Simulation summary

Q: What does r²SCAN give for orthorhombic Sc2ZrNi4Ge2Si2 in Immm?
A: The DOS(EF) is 0.48 per eV per atom.

Q: What does r²SCAN give for orthorhombic ZrTiMo in Imma (remark: metallic, and in good metals electrons carry most of the heat)?
A: The Pugh's ductility index (B/G) is 3.99, the longitudinal sound velocity is 5.25 km s⁻¹, the transverse acoustic velocity is 2.28 km s⁻¹, the average sound velocity is 2.57 km s⁻¹, the Debye temperature θD is 290 K and the minimal lattice thermal conductivity (k_min) is 0.78 W/m·K.

Q: What does r²SCAN give for tetragonal Cu12Au3Zn in P4/mmm?
A: The real permittivity ε′ at 633 nm is -11 and the ε″(633 nm) is 7.1.

Task: estimate the r²SCAN result for orthorhombic Y2NiAu3 in Pmm2.
Answer: average Bader charge of Y 1.81 e, average Bader charge of Ni -0.49 e and average Bader charge of Au -1.05 e